Calculated properties

| crystal | symmetry | case | theory | result |
|---|---|---|---|---|
| Pd<sub>5</sub>Li<sub>3</sub> | Cmmm | (221) surface plane | r²SCAN | ΔE_H* (r2SCAN) -0.67 eV; ΔE_S* (r2SCAN) -1.781 eV; E<sub>ads</sub>(H) − E<sub>ads</sub>(S) (r2SCAN) 1.11 eV |
| Ga<sub>3</sub>Pt<sub>8</sub>La<sub>3</sub> | Immm | - | r2SCAN+rVV10 | total magnetic moment per atom 0.00 μ_B/atom |
| Ti<sub>4</sub>Sb<sub>3</sub> | I-43d | (110) surface plane | r²SCAN | surface formation energy 1.17 J/m² |
| ZnNa<sub>2</sub>GeS<sub>4</sub> | I-4 | - | r²SCAN | r2SCAN high-frequency relative permittivity 4.33 |